Simulation summary

HSE06 hybrid DFT run on Sr4BiTe2Br in I4/mmm, (100) surface, 13.2 Å film finished: E_vac − E_CBM = 2.3 eV
WC run on LaYS3 (lanthanum yttrium sulfide) in #11, (110) facet, 10.6 Å thick layer finished: E_vac − E_CBM = 4.4 eV